Computed values

Q: What does r²SCAN give for missing O atom with 2 H atoms added, near the boundary of amorphous HfO2 on amorphous InGa3Zn2O8 (a-InGa3Zn2O8 side of interface 1, d = 1.4 Å) (remark: one site in one model; includes a wider rearrangement of the stack; the passivant doesn't stay bonded at the defect; not checked against measurements)?
A: The total energy gain from adding 2 free H atoms, charge state 0 throughout is 4.30 eV.

Task: estimate the r²SCAN result for missing O atom with 2 H atoms added, near the boundary of amorphous Al2O3 on amorphous InGaZnO4 (a-InGaZnO4 side of interface 1, d = 0.2 Å) (remark: one site in one model; a lower structure may be missing; the passivant doesn't stay bonded at the defect; an unsure charge correction; its depth differs with its charge; not checked against measurements).
Answer: total energy gain from adding 2 free H atoms, with the Fermi level at the top of the valence band of amorphous InGaZnO4 8.44 eV and energy required to remove 2 H as free atoms, with EF at the mid-gap of amorphous InGaZnO4 6.93 eV

Q: What does HISS give for missing O atom with 2 H atoms added, near the boundary of amorphous HfO2 on amorphous In3GaZn2O8 (a-In3GaZn2O8 side of interface 1, d = 2.9 Å) (remark: one site in one model; includes a wider rearrangement of the stack; a lower structure may be missing; not checked against measurements)?
A: The total energy gain from adding 2 free H atoms, charge state +2 throughout is 5.31 eV.

Q: What does HSE06 give for missing O atom with 2 H atoms added, near the boundary of amorphous Al2O3 on amorphous In3GaZn2O8 (a-Al2O3 side of interface 1, d = 0.4 Å) (remark: one site in one model; a lower structure may be missing; the passivant doesn't stay bonded at the defect; not checked against measurements)?
A: The total energy gain from adding 2 free H atoms, with the Fermi level at the top of the valence band of amorphous In3GaZn2O8 is 9.70 eV, the energy required to remove 2 H as free atoms, with EF at the mid-gap of amorphous In3GaZn2O8 is 7.44 eV and the total binding energy with respect to 2 isolated H atoms (positive = stable), Fermi level at the a-In3GaZn2O8 conduction band edge is 5.17 eV.

Task: estimate the r²SCAN result for missing O atom with 2 H atoms added, near the boundary of amorphous HfO2 on amorphous In2O3 (a-In2O3 side of interface 1, d = 0.6 Å) (remark: one site in one model; a lower structure may be missing; the passivant doesn't stay bonded at the defect; not checked against measurements).
Answer: total energy gain from adding 2 free H atoms, charge state +2 throughout 6.37 eV

Task: estimate the r²SCAN result for an O vacancy with added 2 H near the interface of amorphous Al2O3 on β-Ga2O3(-201) (1.1 Å into the β-Ga2O3 from interface 1) (remark: one site in one model; not checked against measurements).
Answer: total energy gain from adding 2 free H atoms, charge state +2 throughout 6.11 eV and binding energy (positive if bound) relative to 2 free H atoms (Fermi level at the CBM of β-Ga2O3) 2.94 eV

Q: What does HSE06 give for an O vacancy with added 2 H near the interface of amorphous SiO2 on amorphous InGaZnO4 (model 2) (1.2 Å into the amorphous InGaZnO4 from interface 1) (remark: one site in one model; the defect moves or rebonds away from this site; a nearby site is lower; a lower structure may be missing; the passivant doesn't stay bonded at the defect; includes a wider rearrangement of the stack; not checked against measurements)?
A: The total energy gain from adding 2 free H atoms, charge state +2 throughout is 4.40 eV.

Q: What does r²SCAN give for a vacant O site with 2 hydrogen atoms introduced, located close to where amorphous Al2O3 meets the (001) face of bixbyite In2O3 (4.7 Å away from interface 1, within the bixbyite In2O3) (remark: one site in one model; the passivant doesn't stay bonded at the defect; not checked against measurements)?
A: The binding energy (positive if bound) relative to 2 free H atoms (Fermi level at the VBM of bixbyite In2O3) is 7.64 eV and the binding energy (positive if bound) relative to 2 free H atoms (Fermi level at mid-gap of bixbyite In2O3) is 5.98 eV.

Q: What does r²SCAN give for missing O atom with 2 H atoms added, near the boundary of amorphous Al2O3 on amorphous InGa3Zn2O8 (a-InGa3Zn2O8 side of interface 1, d = 1.1 Å) (remark: one site in one model; not checked against measurements)?
A: The total energy gain from adding 2 free H atoms, charge state 0 throughout is 5.13 eV.

Task: estimate the r²SCAN result for an O vacancy with added 2 H near the interface of HfO2/SiO2 on Si0.75Ge0.25(001) strained to Si (a-SiO2 region, distance d = 0.1 Å from interface 1, SiO2 on the top Si0.75Ge0.25(001) face) (remark: one site in one model; not checked against measurements).
Answer: total energy gain from adding 2 free H atoms, charge state 0 throughout 4.81 eV, binding energy (positive if bound) relative to 2 free H atoms (Fermi level at the VBM of Si0.75Ge0.25) 4.81 eV, binding energy (positive if bound) relative to 2 free H atoms (Fermi level at mid-gap of Si0.75Ge0.25) 4.81 eV and binding energy (positive if bound) relative to 2 free H atoms (Fermi level at the CBM of Si0.75Ge0.25) 4.81 eV

Q: What does r²SCAN give for missing O atom with 2 H atoms added, near the boundary of amorphous Al2O3 on amorphous InGaZn4O7 (a-Al2O3 side of interface 1, d = 0.7 Å) (remark: one site in one model; includes a wider rearrangement of the stack; not checked against measurements)?
A: The total energy gain from adding 2 free H atoms, charge state 0 throughout is 4.86 eV.